Calculated properties

compound, symmetry, system, method, remark, result
"native oxide of tungsten, modeled as amorphous WO3 with 4.1 OH per nm²", -, "reaction OH* + AcOH → OAc* + H2O (AcOH = acetic acid), surface cell area 1.46 nm²", rev-vdW-DF2//r²SCAN+rVV10, "r2SCAN+rVV10 missed its lab check on barriers; from a constrained structure, not a true saddle; one patch of a glass that a learned potential made", activation barrier (from the adsorbed state) 1.13 eV; transition-state energy (relative to the separated reactants) 0.09 eV
antiparallel bilayer of MoSi2N4 sliding from AbBcBbA BaAcAaB to AbBcBbA CbBaBbC stacking, -, "stacking notation starts at the bottom, capitals mark anions", optB86b-vdW, not checked against measurements, lattice constant (fixed at the lone layer's) 2.903 Å
OH-terminated α-cristobalite SiO2(101) bearing 4.9 single Si–OH groups per square nanometer, -, "Zr atom (in C9H17N2O3Zr; bonded to 2 N and 5 C, and to O of the surface) of the adsorbed product of the step O-Zr(C5H5)(NMe2)2* + O3 → O-Zr(C5H5)(NMe2)(NMeCH2-OOOH)* (earlier: ZrCp(NMe2)3 binds at O-H and loses NMe2 as HNMe2), 0.61 nm⁻² coverage", r²SCAN+rVV10, the product may have lower forms, shortest bond length Zr-N 2.07 Å; longest bond length Zr-N 2.13 Å; shortest bond length Zr-C 2.50 Å; longest bond length Zr-C 2.54 Å; bond length Zr-O (to the surface) 1.99 Å; height above the adsorbate-free surface's top heavy atom 1.7 Å
polar orthorhombic (Pca21) HfO2 with Mg on 3.12% of the cation sites and compensating vacancies on 1.56% of the O sites, -, "(111) film at +2% biaxial strain, one quasi-random Hf31MgO63 cell, uniform polarization reversal with oxygen crossing the cation planes, through Pbcm", DFT (LDA), the same calculation in r2SCAN+rVV10 missed its lab check; real films switch at far lower fields, intrinsic coercive field from the path's steepest slope (forward) 20.8 MV/cm; intrinsic coercive field from the path's steepest slope (backward) 19.1 MV/cm
MoO2(CH3)F* → MoO2F* + CH3* on Mo(110), -, -, optB88-vdW//rev-vdW-DF2, this method puts whole depositions too far uphill, reaction energy (each species adsorbed separately) -0.55 eV
H-covered 4H-SiC(000-1), -, "reaction H* + H* → H2(g) (recombinative desorption) at two neighbouring top atoms (C-H and C-H), 0.98 nm² cell", rev-vdW-DF2//r²SCAN+rVV10, not checked against measurements, reaction energy (to the separated products) 4.18 eV
4-formula-unit SrTiO3 perovskite supercell with 1 La substituted for Sr and 1 Al for Ti, -, "lowest arrangement found, (111) film clamped to the lattice of SrRuO3, space group P1, pseudocubic axes a ≤ b ≤ c", PBEsol on r²SCAN+rVV10 geometries, not checked against measurements; for one orientation of the dopants, mean Born effective charge of O along a -2.90 e; mean Born effective charge of O along b -2.97 e; mean Born effective charge of O along c -2.96 e
beta-Ga2O3, C2/m, "interstitial C, charge 0, on the O site with 3 Ga at 1.84 to 1.94 Å", DFT-r2SCAN, -, Bader charge of O (mean over 2 atoms 3.0 Å from the defect's centre) -1.30 e; Bader charge of O (one atom 3.1 Å from the defect's centre) -1.30 e; Bader charge of Ga (one atom 3.1 Å from the defect's centre) 1.91 e; Bader charge of O (one atom 3.2 Å from the defect's centre) -1.30 e; Bader charge of Ga (one atom 3.2 Å from the defect's centre) 1.90 e; Bader charge of O (one atom 3.6 Å from the defect's centre) -1.29 e